| formula | case | theory | remark | result |
|---|---|---|---|---|
| am-InGaZnO₄ | In atom (with a share of the trapped electrons; neighbours O at 2.17, 2.19, 2.26, 2.37 and 2.55 Å; nearest metal Ga at 2.79 Å; 3.07 Å from the defect) at interstitial H (charge -1; as a hydroxyl; nearest metals Ga at 2.6 Å, Zn at 2.6 Å, Zn at 2.8 Å, In at 2.9 Å and In at 3.1 Å) | DFT-r2SCAN | such values missed their lab check, which had only other elements; a learned potential made the glass; metals trap two of the electrons, and in HSE06 such forms are almost never as stable as charge +1 | ¹¹⁵In NQCC (C_Q) -225 MHz; quadrupolar asymmetry 0.89 |
| gas-phase reaction Zr(NMe2)4 → Zr(NMe2)3 + NMe2 | - | r2SCAN-D4//PBE0-D3(BJ) | not checked against measurements | BDE at 298 K 339.1 kJ/mol |
| gas-phase ion-pair formation e⁻ + C6HF5 → C6HF4⁺ (SMILES Fc1[c]cc(F)c(F)c1F) + F⁻ + e⁻ | parent molecule: pentafluorobenzene | PBE0-D3(BJ)//ωB97X-D3(BJ) | not checked against measurements | minimum energy thermochemically required for the reaction at 0 K 11.39 eV |
| bare NiAl(110) | surface Ni atom (bonded to 6 Al and 3 Ni, and to C of the adsorbate; 0.2 Å below the adsorbate-free surface's top heavy atom) beside intact adsorbed CO2, coverage 1.08 per nm² | r2SCAN on r2SCAN+rVV10 geometries | at best metastable, as a reacted form is lower | Bader charge on Ni in the ground state -1.39 e; Bader charge of Ni with the core hole (hole charge included) -0.70 e |
| aqueous species Sb(OH)(H₂O)₄²⁺ | square pyramidal, singlet | ωB97M-V/SMD//B3LYP-D4 with 12 explicit outer waters | - | mean IAO-derived total charge carried by the outer-shell waters 0.55 e |
| fluorinated β-Ga₂O₃(010), θ(F) = 11.6 nm⁻² | ligand transfer F* + Zn(C2H5)2 → C2H5* + ZnF(C2H5), which hands C2H5 to a top Ga atom (originally bonded to 3 F and 2 O), A = 1.37 nm² per surface cell | r2SCAN+rVV10 | the product has a lower form; the surface is metastable, as it has a lower form | zero-point correction to ΔEr, non-interacting reactants to non-interacting products 0.03 eV |
| AlH(dmap) adsorbed on Cu(111) | dmap: 1-dimethylamino-2-propoxide | rev-vdW-DF2 | - | shortest Al–Cu bond length between adsorbate and surface 2.45 Å; shortest H–Cu bond length between adsorbate and surface 1.64 Å; max. C-C bond length (adsorbate) 1.53 Å; d(Al–O) in the adsorbate 1.75 Å; d(C–O) in the adsorbate 1.41 Å; d(Al–N) in the adsorbate 2.09 Å |
| MnCl2(10-14) | reaction Mn(acac)* + Cl* → Mn vacancy + MnCl(acac)(g) at a top Mn atom (originally bonded to 5 Cl), 1.58 nm² cell | r2SCAN+rVV10 | not checked against measurements | E_des of the etch product 2.48 eV |
| the Σ37 (43-70) twin boundary in WC-type TaN | - | DFT-r2SCAN | - | radius of the largest interstitial hole, to the nearest nucleus 2.03 Å |
| product complex of the gas-phase protolysis Ru(EtCp)2 + HI → Ru(EtCp)I + EtCpH | singlet; EtCpH: 1-ethylcyclopentadiene | ωB97M-V//ωB97X-D3(BJ) | not checked against measurements | relative enthalpy ΔH at 298 K (isolated reactants taken as zero) 8.7 kJ/mol |
| a free-standing (001) film of 3 cation layers cut from rutile (P42/mnm) GeO2 | bare, held to its symmetry | r2SCAN on r2SCAN+rVV10 geometries | not checked against measurements; keeps its phase only while its symmetry is held | surface energy σ (mean of both faces) 2.52 J/m²; energy above the bulk P42/mnm rutile phase 2031.0 meV per cation; magnitude of the vacuum-level step across the film 0.00 eV |
| reaction HCOOH* → HCO* + OH* on Ru(0001) precovered with 1.9 (Cp) per nm² | lateral cell area: 1.59 nm² | harmonic transition-state theory on optB88-vdW//rev-vdW-DF2 | the same calculation in rev-vdW-DF2 missed its lab check on clean surfaces' barriers; may be too fast, as any rise to the separated fragments isn't counted; a reactant or product has no intact minimum | 200 °C forward rate constant, log10(k/s⁻¹) 11.6; 300 °C forward rate constant, log10(k/s⁻¹) 11.7; 400 °C forward rate constant, log10(k/s⁻¹) 11.8 |
| C_Si in WSi₂(112) (tetragonal phase, Si termination, depth 4.4 Å) | - | RPBE on rescaled rev-vdW-DF2 geometries | the same calculation in rev-vdW-DF2 missed its lab check on pure metals | E_sub (C from CH₄(g) − 2 H₂(g), Si to Si(s)) 4.85 eV |
| the transition state for diffusion of O into the Si-terminated NbSi2(10-12) surface | the most weakly bound atom of an adsorbed layer of 4.9 O atoms/nm² (5 per cell), with the others left on the surface, between its most stable site up to 2.15 Å deep and that 2.15 to 4.3 Å deep | rev-vdW-DF2 | - | frozen-host vibration frequency of the oxygen atom for the softer of its two modes transverse to the path 260 cm^-1; higher of the two O vibrational frequencies perpendicular to the path (host atoms fixed) 757 cm^-1 |
| reaction Ti(N(CH3)2)3(Cp)* → Ti(CH3NCH2)(N(CH3)2)2(Cp)* + H* on Si-terminated C54-TiSi2(111) | - | RPBE//rev-vdW-DF2 | the barrier may be too low, as DFT didn't follow the whole path | ETS − E(gas-phase reactant) 1.78 eV |
| In1 P1 | Liᵢ center, 1E20 defects/cc, defect charge +1, free-carrier scattering off | r2SCAN + T-matrix and Boltzmann transport | this method missed its lab check on dopants that give free carriers; the defect's scattering is probably a little low | phonon thermal conductivity degradation (T = 300 K) 34 %; additional thermal resistivity at 300 K 7.9 m K/kW |